ordered Sn₀.₂₅Si₀.₇₅O₂ (C2/m), +4.5% shear, axes [100] and [010] by LDA -> calculated band gap 2.8 eV
CsCl-type SiRu (Pm-3m) by GGA-PBE -> G_H 108.5 GPa, Hill-averaged Young's modulus 285.4 GPa, C11 506.1 GPa, C12 134.4 GPa, C44 74.44 GPa, isotropic Poisson ratio (VRH) 0.316
ordered Si₀.₅Sn₀.₅ (Fm-3m) by GGA-PBE -> average volume per atom 23 Å^3/atom
In4GaAl3N8 (Cm), +1% biaxial strain in the (001) plane by GGA-PBE -> calculated direct band gap 0.698 eV
lead mercury selenide (PbHgSe₂), atomically thin sheet by r²SCAN (remark: doubtful) -> electron affinity (EA) 5.5 eV
rutile VO2 (P42/mnm), +2% uniaxial strain along [100], other dimensions held by PET-OMat-S (machine-learned potential) -> total energy per atom referenced to zero strain 3.942 meV per atom, σ (uniaxial, tension positive) 6.038 GPa
WTiCSi (R3m) by MACE-MPA-0 (machine-learned potential) -> formation energy per atom -0.4 eV atom⁻¹
MgCdHg4O6 (P3m1) by MACE-MPA-0 (machine-learned potential) -> average volume per atom 17 Å^3/atom
yttrium indium gallium arsenide (Y₂In₃GaAs₆) (Pmm2), at 4 GPa by GGA-PBEsol -> average volume per atom 21 Å^3/atom
lithium hexafluorostannate (P-31m) by PW91 -> average volume per atom 12 Å^3/atom
PbFCl-type SrFCl, +3% strain along [100], no Poisson relaxation by LDA -> calculated band gap 5.6 eV
MoCoAl10 (R-3) by PET-OMat-S (machine-learned potential) -> G_H 60.23 GPa, Hill-averaged Young's modulus 153.8 GPa, C11 184.3 GPa, C12 64.95 GPa, C13 78.60 GPa, C33 230.2 GPa